MnNiSSe (space group Pmc21), +0.5% uniaxial strain along [100] by DFT (PBEsol) => distance from selenium to the furthest atom in its first coordination sphere 2.472 Å
ordered WSe₁.₂₅Te₀.₇₅ (space group Cm, no. 8), -0.8% biaxial strain parallel to (100) by PBE+D3(BJ) => distance from selenium to the furthest atom in its first coordination sphere 2.547 Å, ε_zz (z normal to the (100) plane) 0.338 %
As₂Se₃ (space group C2/m, no. 12), +2% biaxial strain parallel to (100) by PBE+D3(BJ) => distance from selenium to the furthest atom in its first coordination sphere 3.038 Å, ε_zz (z normal to the (100) plane) -1.150 %
Sn₄S₅SeTe₂ (space group Cm, no. 8), +4.5% biaxial strain parallel to (010) by DFT (PBEsol) => distance from selenium to the furthest atom in its first coordination sphere 2.745 Å, ε_zz (z normal to the (010) plane) -2.033 %
ordered WSe₁.₅Te₀.₅ (space group Imm2, no. 44) by PBE+D3(BJ) => distance from selenium to the furthest atom in its first coordination sphere 2.549 Å
RbAuSe (space group Cmcm, no. 63), +0.8% biaxial strain parallel to (100) by DFT (PBEsol) => distance from selenium to the furthest atom in its first coordination sphere 2.424 Å, ε_zz (z normal to the (100) plane) -0.064 %
MgCdSSe (space group Pmm2, no. 25), -1% biaxial strain parallel to (001) by DFT (PBEsol) => distance from selenium to the furthest atom in its first coordination sphere 2.611 Å, ε_zz (z normal to the (001) plane) 1.478 %
Tl₂BiSbSe₄ (space group C2/m, no. 12), +1% biaxial strain parallel to (010) by DFT (PBEsol) => distance from selenium to the furthest atom in its first coordination sphere 3.232 Å, ε_zz (z normal to the (010) plane) -0.682 %